Computed values

crystal & symmetry & case & theory & calculated E$_{gap}$ [eV] \\
\hline
In$_2$TeSe & Cm & two-dimensional crystal, layer number N = 1 & r²SCAN+D3(BJ) & 1.80 \\
YLaMg & I4mm & (100) surface, 9.4 Å thick & HSE06 & 0.00 \\
Nb$_2$ScSi$_2$ & P4/mbm & (100) surface, 10.3 Å thick & BEEF-vdW & 0.00 \\
Mo$_2$WNb & F-43m & - & MS-PBEl & 0.00 \\